{"compound": "monoclinic Na2Cu2CrTe4", "space_group": "#12", "method": "MACE-MPA-0 (machine-learned potential)", "remark": "without LO-TO splitting", "highest phonon wavenumber at q = 0 (without LO–TO splitting) [cm⁻¹]": 188}
{"compound": "Mg2PdAl", "space_group": "P63/mmc", "method": "PBEsol", "remark": "without LO-TO splitting", "highest phonon wavenumber at q = 0 (without LO–TO splitting) [cm⁻¹]": 323}
{"compound": "YRuSi", "space_group": "P4/nmm", "method": "PBEsol", "remark": "without LO-TO splitting", "highest phonon wavenumber at q = 0 (without LO–TO splitting) [cm⁻¹]": 357}
{"compound": "Na2TlPO4", "space_group": "I-42m", "method": "PBEsol", "remark": "without LO-TO splitting", "highest phonon wavenumber at q = 0 (without LO–TO splitting) [cm⁻¹]": 955}
{"compound": "hexagonal Sc3ZnGa3Ge2", "space_group": "#189", "method": "PET-OMat-S (machine-learned potential)", "remark": "without LO-TO splitting", "highest phonon wavenumber at q = 0 (without LO–TO splitting) [cm⁻¹]": 230}
{"compound": "tetragonal BaCo6As4", "space_group": "#139", "method": "PBEsol", "remark": "without LO-TO splitting", "highest phonon wavenumber at q = 0 (without LO–TO splitting) [cm⁻¹]": 323}
{"compound": "rhombohedral B4PAsSb2", "space_group": "#160", "method": "PET-MAD-S 1.6 (machine-learned potential)", "remark": "without LO-TO splitting", "highest phonon wavenumber at q = 0 (without LO–TO splitting) [cm⁻¹]": 773}
{"compound": "tetragonal MnPd3Ga2", "space_group": "#123", "method": "PET-OMat-S (machine-learned potential)", "remark": "without LO-TO splitting", "highest phonon wavenumber at q = 0 (without LO–TO splitting) [cm⁻¹]": 208}